DFT results

[transition-state theory on optB88-vdW//r2SCAN+rVV10] bare Ru(0001) surface, bis(ethylcyclopentadienyl)ruthenium adsorbed on a full inhibitor layer of pentanenitrile (bound by BuCN → C5H8N* + ½ H2; 2.5 per nm²), less one molecule per cell,, 1.57 nm² surface unit cell (remark: not checked against measurements; with estimated vibrations): Arrhenius activation energy of molecular desorption (250 °C) = 1.32 eV, log10 of the rate constant of molecular desorption in s⁻¹ (150 °C) = 2.8, log10 of the rate constant of molecular desorption in s⁻¹ (250 °C) = 5.8, log10 of the rate constant of molecular desorption in s⁻¹ (350 °C) = 7.8
[transition-state theory on r2SCAN+rVV10] clean TiN(100) surface, bis(ethylbenzene)molybdenum adsorbed on a full inhibitor layer of butanal (bound by butanal → C4H7O* + ½ H2; 5.6 per nm²), less one molecule per cell,, 1.78 nm² surface unit cell (remark: not checked against measurements; with estimated vibrations): Arrhenius activation energy of molecular desorption (250 °C) = 0.81 eV, log10 of the prefactor of molecular desorption in s⁻¹ (250 °C) = 18.4, log10 of the rate constant of molecular desorption in s⁻¹ (150 °C) = 8.8, log10 of the rate constant of molecular desorption in s⁻¹ (250 °C) = 10.6, log10 of the rate constant of molecular desorption in s⁻¹ (350 °C) = 11.9
[transition-state theory on rev-vdW-DF2//r2SCAN+rVV10] amorphous SiO₂ with 4.1 OH/nm², bis(ethylcyclopentadienyl)ruthenium adsorbed on a full inhibitor layer of dichlorodimethylsilane (bound by SiMe2Cl2 + H* → SiC2H6Cl* + HCl; 2.8 per nm²), less one molecule per cell,, 1.45 nm² surface unit cell (remark: not checked against measurements; one patch of a glass that a learned potential made; the slab has a lower form; with estimated vibrations): Arrhenius activation energy of molecular desorption (250 °C) = 0.64 eV, log10 of the rate constant of molecular desorption in s⁻¹ (150 °C) = 10.6, log10 of the rate constant of molecular desorption in s⁻¹ (250 °C) = 12.1, log10 of the rate constant of molecular desorption in s⁻¹ (350 °C) = 13.1
[transition-state theory on rev-vdW-DF2//r2SCAN+rVV10] amorphous HfO₂ with 6.7 OH/nm², H2 adsorbed on a full inhibitor layer of acetic acid (bound by AcOH + OH* → C2H3O2* + H2O; 6.7 per nm²), 1.19 nm² surface unit cell (remark: r2SCAN+rVV10 missed its lab check on layers' densities and losses; one patch of a glass that a learned potential made): Arrhenius activation energy of molecular desorption (250 °C) = 0.01 eV, log10 of the rate constant of molecular desorption in s⁻¹ (150 °C) = 12.4, log10 of the rate constant of molecular desorption in s⁻¹ (250 °C) = 12.4, log10 of the rate constant of molecular desorption in s⁻¹ (350 °C) = 12.4, log10 of the rate constant of molecular desorption in s⁻¹ (450 °C) = 12.4
[transition-state theory on optB88-vdW//r2SCAN+rVV10] amorphous Ta₂O₅ with 4.7 OH/nm², tetrakis(tert-butoxo)hafnium adsorbed, 1.27 nm² surface unit cell (remark: not checked against measurements; crowded by its periodic images; one patch of a glass that a learned potential made; the slab has a lower form): Arrhenius activation energy of molecular desorption (250 °C) = 2.56 eV, log10 of the rate constant of molecular desorption in s⁻¹ (150 °C) = -8.5, log10 of the rate constant of molecular desorption in s⁻¹ (250 °C) = -2.6, log10 of the rate constant of molecular desorption in s⁻¹ (350 °C) = 1.3, log10 of the rate constant of molecular desorption in s⁻¹ (450 °C) = 4.1
[transition-state theory on rev-vdW-DF2//r2SCAN+rVV10] amorphous InGaZnO₄ with 6.9 OH/nm², MoO2Cl2 adsorbed, 1.16 nm² surface unit cell (remark: not checked against measurements; one patch of a glass that a learned potential made; the adsorbed molecule has a nearly broken bond; the slab has a lower form): Arrhenius activation energy of molecular desorption (250 °C) = 1.50 eV, log10 of the rate constant of molecular desorption in s⁻¹ (150 °C) = 1.4, log10 of the rate constant of molecular desorption in s⁻¹ (250 °C) = 4.8, log10 of the rate constant of molecular desorption in s⁻¹ (350 °C) = 7.1, log10 of the rate constant of molecular desorption in s⁻¹ (450 °C) = 8.8
[transition-state theory on r2SCAN+rVV10] a-Si₃N₄ with 4.3 NH₂/nm² and 4.3 NH/nm², dimethylbis(methylcyclopentadienyl)hafnium adsorbed on a full inhibitor layer of acetic acid (bound by AcOH + NH2* → C2H3O2* + NH3; 4.3 per nm²), 1.16 nm² surface unit cell (remark: not checked against measurements; one patch of a glass that a learned potential made; the slab has a lower form; with estimated vibrations): Arrhenius activation energy of molecular desorption (250 °C) = 0.82 eV, log10 of the prefactor of molecular desorption in s⁻¹ (250 °C) = 18.4, log10 of the rate constant of molecular desorption in s⁻¹ (150 °C) = 8.6, log10 of the rate constant of molecular desorption in s⁻¹ (250 °C) = 10.5, log10 of the rate constant of molecular desorption in s⁻¹ (350 °C) = 11.7
[transition-state theory on optB88-vdW//r2SCAN+rVV10] bare W(110) surface, (diisopropylamino)silane adsorbed, 1.13 nm² surface unit cell (remark: not checked against measurements): Arrhenius activation energy of molecular desorption (250 °C) = 2.98 eV, log10 of the rate constant of molecular desorption in s⁻¹ (150 °C) = -16.5, log10 of the rate constant of molecular desorption in s⁻¹ (250 °C) = -9.7, log10 of the rate constant of molecular desorption in s⁻¹ (350 °C) = -5.1, log10 of the rate constant of molecular desorption in s⁻¹ (450 °C) = -1.8
[transition-state theory on rev-vdW-DF2//r2SCAN+rVV10] bare Mo(110) surface, bis(acetylacetonato)dioxomolybdenum adsorbed on a full inhibitor layer of aniline (bound by aniline → C6H6N* + ½ H2; 2.6 per nm²), 1.54 nm² surface unit cell (remark: not checked against measurements; with estimated vibrations): Arrhenius activation energy of molecular desorption (250 °C) = 0.91 eV, log10 of the rate constant of molecular desorption in s⁻¹ (150 °C) = 7.7, log10 of the rate constant of molecular desorption in s⁻¹ (250 °C) = 9.8, log10 of the rate constant of molecular desorption in s⁻¹ (350 °C) = 11.2
[transition-state theory on optB88-vdW//r2SCAN+rVV10] amorphous Al₂O₃ with 7.2 OH/nm², SiH3Cl adsorbed, 1.11 nm² surface unit cell (remark: not checked against measurements; includes a surface proton's move; one patch of a glass that a learned potential made; the slab has a lower form): Arrhenius activation energy of molecular desorption (250 °C) = 0.87 eV, log10 of the rate constant of molecular desorption in s⁻¹ (150 °C) = 6.6, log10 of the rate constant of molecular desorption in s⁻¹ (250 °C) = 8.6, log10 of the rate constant of molecular desorption in s⁻¹ (350 °C) = 9.9, log10 of the rate constant of molecular desorption in s⁻¹ (450 °C) = 10.9
[transition-state theory on rev-vdW-DF2//r2SCAN+rVV10] amorphous TiO₂ with 4.1 OH/nm², Hf(NO3)4 adsorbed, 1.46 nm² surface unit cell (remark: not checked against measurements; one patch of a glass that a learned potential made): Arrhenius activation energy of molecular desorption (250 °C) = 1.30 eV, log10 of the rate constant of molecular desorption in s⁻¹ (150 °C) = 4.5, log10 of the rate constant of molecular desorption in s⁻¹ (250 °C) = 7.5, log10 of the rate constant of molecular desorption in s⁻¹ (350 °C) = 9.5, log10 of the rate constant of molecular desorption in s⁻¹ (450 °C) = 10.9
[transition-state theory on r2SCAN+rVV10] bare Cu(111) surface, Hf(NO3)4 adsorbed on a full inhibitor layer of acetylacetone (enol) (bound by Hacac → C5H7O2* + ½ H2; 2.7 per nm²), 1.48 nm² surface unit cell (remark: not checked against measurements; the inhibitors move aside, over an unknown barrier; with estimated vibrations): Arrhenius activation energy of molecular desorption (250 °C) = 1.82 eV, log10 of the prefactor of molecular desorption in s⁻¹ (250 °C) = 17.8, log10 of the rate constant of molecular desorption in s⁻¹ (150 °C) = -4.0, log10 of the rate constant of molecular desorption in s⁻¹ (250 °C) = 0.2, log10 of the rate constant of molecular desorption in s⁻¹ (350 °C) = 3.0